First-principles data

[DFT-r2SCAN] tetragonal Zr2Pt2InSb (I-42d), evaluated at temperature T = 600 K: κL along a in a single 100 nm grain = 4.3 W m⁻¹ K⁻¹, intragrain lattice thermal conductivity along b for a grain size of 100 nm = 4.3 W m⁻¹ K⁻¹, c-axis lattice thermal conductivity of a single 100 nm grain = 4.0 W m⁻¹ K⁻¹